Simulation summary

We ran binary-encounter-Bethe (BEB) theory on Hartree-Fock orbitals with an ωB97M-V threshold on gaseous ZrS (name: zirconium monosulfide) (remark: not checked against measurements; its ionization threshold is unsure; Hartree-Fock's electronic state may differ from DFT's; a ground state's spin is unsure; spin-contaminated) and found that its electron-impact ionisation rate coefficient for Maxwellian electrons at kT = 2 eV is 1.9e-15 m³/s, its electron-impact ionisation rate coefficient for Maxwellian electrons at kT = 3 eV is 9.2e-15 m³/s, its electron-impact ionisation rate coefficient for Maxwellian electrons at kT = 5 eV is 3.7e-14 m³/s and its electron-impact ionisation rate coefficient for Maxwellian electrons at kT = 10 eV is 1.3e-13 m³/s.
When an isolated Ir adatom on the clean p(2×2) buckled-dimer Ge(100) surface is calculated with r²SCAN+rVV10 in VASP (remark: this method missed its lab check on barriers; a lower site may have been missed; the adatom is metastable, as it's lower once it enters or rearranges the surface; it may sink or react before it hops), the activation energy for adatom hopping along the easiest direction is 0.969 eV.
We ran RPBE//rev-vdW-DF2 on the reaction cyclo[C(CH2CH3)CCHCHCH]* + O* → cyclo[C(CHCH3)CCHCHCH]* + OH* on Ru(10-15) and found that its activation barrier with respect to the separately adsorbed reactants is 1.36 eV.
We ran ωB97M-V//ωB97X-D3(BJ) on the gas-phase ion-pair formation e⁻ + SiCpH → SiH⁺ + Cp⁻ + e⁻ (remark: not checked against measurements) and found that its thermochemical threshold E$_{th}$(0 K) is 9.08 eV.
We ran PBE0-D3(BJ) on the gas-phase reaction GaCl2(Me-amd) → GaCl(Me-amd) + Cl (Me-amd: N,N'-dimethylacetamidinato) (remark: not checked against measurements) and found that its enthalpy of bond dissociation at 298 K is 433.8 kJ/mol and its entropy change of the reaction at 298 K and 1 bar is 134 J/(mol K).
When an antiparallel-stacked PtS$_2$ bilayer in the AbC AcB configuration (sites labeled bottom to top, uppercase for anions, carriers induced equally by top and bottom gates, Fermi-Dirac occupations at 300 K, frozen geometry) is calculated with r²SCAN+rVV10 (remark: not checked against measurements; rough if the carriers fill a light pocket), the Fermi level measured upward from the valence band edge for a 2D hole concentration of 3×10¹³ cm⁻² is 25 meV, the Fermi level measured upward from the valence band edge for a 2D hole concentration of 1×10¹³ cm⁻² is 58 meV, the Fermi level measured upward from the valence band edge for a 2D hole concentration of 0.3×10¹³ cm⁻² is 90 meV, the Fermi level position with respect to the CBM for 0.3×10¹³ electrons/cm² is -66 meV, the Fermi level position with respect to the CBM for 1×10¹³ electrons/cm² is -32 meV and the Fermi level position with respect to the CBM for 3×10¹³ electrons/cm² is 5 meV.
We ran r²SCAN with a full core hole on an O atom (neighbours Ga at 1.91 Å (which has 4 O), Zn at 2.07 Å (4 O), Zn at 2.09 Å (4 O), Zn at 2.12 Å (4 O)) in low-density a-InGaZnO$_4$ model with ρ = 4.75 g·cm⁻³ (melt-quench model no. 1, without defects, 1 eV smearing, energy calibration from the experimental ZnO peak position) (remark: such values missed their lab check; a learned potential made the glass) and found that its photon energy at which the O K-edge absorption cross section first reaches 0.25 Mb is 532.04 eV, its O K-edge XAS centroid (528–548 eV) is 538.22 eV, its energy position of peak 1 of 3 in the O K-edge X-ray absorption near-edge structure is 534.1 eV, its O K-edge XAS peak position (peak 2 of 3) is 537.2 eV and its oxygen K-edge NEXAFS peak position (3rd peak out of 3) is 539.1 eV.
We ran r2SCAN meta-GGA on an O atom (neighbours Ga at 1.87 Å (which has 4 O), In at 2.17 Å (5 O), In at 2.17 Å (5 O); 2.91 Å from the defect) at an O vacancy (charge +2; the missing O was bonded to 1 In, 1 Ga and 2 Zn; nearest metals Zn at 2.3 Å, In at 2.7 Å, Zn at 2.7 Å, Ga at 2.9 Å and Ga at 3.3 Å) in amorphous In-Ga-Zn-O (In:Ga:Zn = 3:1:2) (remark: not checked against measurements; a learned potential made the glass; without the cell's charged background, about 0.2 eV higher per unit of positive charge; with the core hole its sign may differ) and found that its O 1s XPS binding energy shift (initial-state approximation) referenced to the mean of all O sites in the defect-free film is 0.22 eV and its initial-state contribution to the O 1s binding energy shift, referenced to the same atom with no defect present is 0.38 eV.
We ran PW6B95-D3(BJ) on a saddle from the learned potential OrbMol-v2 on the homogeneous gas reaction HfCl$_4$ + SiF$_2$ → Hf(SiClF$_2$)Cl$_3$ (bond insertion) (remark: not checked against measurements; DFT didn't confirm this saddle) and found that its E$_{el}$(TS) − E$_{el}$(separated reactants) for singlet step 2 of 2 is -32.7 kJ/mol.
We ran r²SCAN+rVV10 on tetrakis(dimethylamido)hafnium adsorbed on a full inhibitor layer of bis(dimethylamino)dimethylsilane (bound by SiMe2(NMe2)2 + H* → SiC4H12N* + C2H7N; 1.8 per nm²) on a-Al$_2$O$_3$ slab with 7.2 surface OH per nm² (1.11 nm² surface unit cell) (remark: not checked against measurements; one patch of a glass that a learned potential made; the slab has a lower form) and found that its non-dissociative adsorption energy (negative if bound) is -0.64 eV.
We ran scalar-relativistic r²SCAN on an isolated pair of neutral Cl and Zr atoms (lowest electronic state found, relative to the separate atoms) (remark: not checked against measurements; r2SCAN's free Zr atom has a configuration that isn't the lowest in CCSD(T)) and found that its pair potential V(r) at r = 1.5 Å is 12.21 eV, its pair potential V(r) at r = 1.6 Å is 6.219 eV, its pair potential V(r) at r = 1.8 Å is -0.606 eV and its pair potential V(r) at r = 2 Å is -3.599 eV.
When interstitial C in diamond cubic Si in Fd-3m (charge +1, C2v symmetry, local vibrational mode: the 2nd highest of 2) is calculated with r2SCAN meta-GGA, the fractional contribution of the defect's carbon atom to the kinetic energy of the mode is 0.81, the fraction of the mode's kinetic energy on a Si atom 1.85 Å from the defect's C atom (larger fraction of 2 such atoms) is 0.09, the mode KE fraction on one Si at 1.85 Å from defect C (lower of 2 values) is 0.09 and the vibration angle of the defect's C atom from a ⟨110⟩ direction is 4 °.
We ran r²SCAN ΔSCF on r²SCAN+rVV10 geometries on a Si atom (in C5H13O2Si; bonded to 2 O and C, and to N of the surface) of the adsorbed product of the step N-H* + Si(nPr)(OMe)3 → N-Si(nPr)(OMe)2* + MeOH on β-Si$_3$N$_4$(0001) slab terminated by 6.0 NH$_2$ and 6.0 NH per square nanometer of surface (adsorbed at a surface density of 0.67 × 10¹⁴ per cm²) (remark: not checked against measurements; the product may have lower forms) and found that its core-level Si 2p3/2 binding-energy shift (relative to Si bonded to 3 O and C in gaseous Si(nPr)(OMe)3) is -1.54 eV, its initial-state part of the Si 2p3/2 shift (relative to Si bonded to 3 O and C in gaseous Si(nPr)(OMe)3) is -0.46 eV and its final-state (screening) part of the Si 2p3/2 shift (relative to Si bonded to 3 O and C in gaseous Si(nPr)(OMe)3) is -1.08 eV.
When LaOs$_2$Si$_2$ in I4/mmm, #139 (geometry optimized at the r²SCAN level) is calculated with HSE06 hybrid DFT, the specific Sharvin conductance, (001) plane is 0.617 ×10¹⁵ S/m², the specific Sharvin conductance, (100) plane is 0.352 ×10¹⁵ S/m², the specific Sharvin conductance, (110) plane is 0.357 ×10¹⁵ S/m², the specific Sharvin conductance, (101) plane is 0.404 ×10¹⁵ S/m² and the specific Sharvin conductance, (111) plane is 0.367 ×10¹⁵ S/m².
We ran r²SCAN with spin–orbit coupling on NbPd$_2$ in Immm, #71 (remark: not checked against measurements) and found that its specific Sharvin conductance, (111) plane is 1.01 ×10¹⁵ S/m² and its average Sharvin conductance per unit area over all plane orientations is 0.881 ×10¹⁵ S/m².
When the (C$_{Si}$ + H$_{i}$) complex in 4H-SiC (4H polytype, charge 0, spin 1/2, on the hexagonal site of Si, about Cs symmetry, nucleus: C with 3 C at 1.57 Å and 1 H at 1.65 Å, part of the defect and with the most spin) is calculated with PBEsol on HSE06 geometries, the isotropic HFCC for ¹³C is 63.1 MHz, the anisotropic ¹³C HFC A$_{aniso}$ (A∥ = A$_{iso}$ + 2A_aniso) is 51.0 MHz and the local spin population from Voronoi analysis is 0.432 electrons.
We ran HSE06 hybrid DFT on the point defect V$_{Sn}$ in tetragonal rutile SnO$_2$ (charge -2, spin 1, about Ci symmetry, nucleus: O with 3 Sn at 2.07 to 2.08 Å, 2.63 Å from the atom with the most spin, mean of 2 alike) (remark: this charge is never the stable one) and found that its PAW-sphere p spin population of the atom is 0.052 electrons.
We ran transition-state theory on r²SCAN+rVV10 on the reaction SiMe3Cl → C3H8ClSi* + H* (by C-H scission; SiMe3Cl = chlorotrimethylsilane) on pristine Cu(111) (0.88 nm² supercell, gas pressure 10 Pa) (remark: this method missed its lab check on sticking probabilities; assumes that the H is carried off) and found that its log10 of the net rate per site in s⁻¹ at 150 °C, ignoring competing reactions is -7.7, its log10 of the net rate per site in s⁻¹ at 250 °C, ignoring competing reactions is -6.1, its log10 of the net rate per site in s⁻¹ at 350 °C, ignoring competing reactions is -5.0 and its log10 of the net rate per site in s⁻¹ at 450 °C, ignoring competing reactions is -4.2.
When As on Ga's site next to a vacancy of Ga in zinc-blende GaAs in F-43m (in its lowest form at each charge) is calculated with DD-r²SCAN, the relaxation volume for q = -1, E$_F$ at the VBM is -13.2 Å^3, the ΔV$_{rel}$ (q = -1, E$_F$ = E$_C$) is -31.5 Å^3, the lowest (most negative or least positive) strain derivative of the formation energy among defect orientations, (001) biaxial tension, charge state -1, Fermi level at the valence band maximum is 70 meV/%, the maximum dE_f/dε over defect orientations for biaxial tensile strain in the (001) plane, q = -1, E$_F$ at the VBM is 71 meV/%, the strain derivative of the defect formation energy for uniaxial stress along [110] (tensile strain positive), charge state -1, E$_F$ at the VBM, minimum over defect orientations is 28 meV/% and the maximum strain derivative of the defect formation energy over orientations, uniaxial tension along [110], charge state -1, Fermi level at the VBM is 42 meV/%.
When initially clean wurtzite-structure ZnO(10$\bar{1}$0) after S-for-O substitution at 1.5 nm⁻² (surface unit cell of 1.34 nm²) is calculated with r²SCAN+rVV10, the E$_{VBM}$ − E$_{vac}$ of the slab is -5.99 eV and the vacuum-aligned CBM energy of the slab is -4.85 eV.
We ran rev-vdW-DF2 on the CH adlayer on the Si-terminated NiSi$_2$(111) surface (1.15 nm² surface supercell) (remark: not checked against measurements; the surface itself rearranges; lies above a mixture of thinner and denser layers in rev-vdW-DF2) and found that its mean reaction energy per adsorbate for forming the adlayer from CH$_4$(g) and H$_2$(g), at 3.5 nm⁻² is 1.74 eV.
When the reaction Al(CH3CH(CH2)CH3)(N(CH3)2)* → Al(N(CH3)2)* + CH3CH(CH2)CH3* on Al/Sc-terminated Al3Sc(111) is calculated with optB88-vdW//rev-vdW-DF2 (remark: this method puts whole depositions too far uphill), the reaction energy E$_{rxn}$, non-interacting separate adsorbates is 0.74 eV.
We ran r2SCAN meta-GGA on an O atom (bonded to 1 In and 2 Ga; 3.19 Å from the defect) at interstitial H (charge -1; as a hydroxyl; nearest metals Ga at 2.4 Å, Zn at 2.7 Å, Ga at 2.9 Å, In at 3.1 Å and In at 3.2 Å) in amorphous In-Ga-Zn-O (In:Ga:Zn = 1:3:2) (remark: not checked against measurements; a learned potential made the glass; metals trap two of the electrons, and in HSE06 such forms are almost never as stable as charge +1; includes a lasting rearrangement of the glass; without the cell's charged background, about 0.2 eV higher per unit of positive charge; with the core hole its sign may differ) and found that its O 1s XPS binding energy shift (initial-state approximation) referenced to the mean of all O sites in the defect-free film is 0.05 eV and its initial-state contribution to the O 1s binding energy shift, referenced to the same atom with no defect present is -0.01 eV.
When the reaction MoOF4 → MoOF3* + F* at a full inhibitor layer of acetylacetone (enol) (bound by Hacac → C5H7O2* + ½ H2; 3.4 per nm²) on clean TiN(100) (1.78 nm² supercell, gas pressure 10 Pa) is calculated with transition-state theory on r²SCAN+rVV10 (remark: not checked against measurements; each molecule is taken to wait as the bound ion; with estimated vibrations), the common logarithm of the rate coefficient for the reverse process (per second) at 400 °C is 4.3.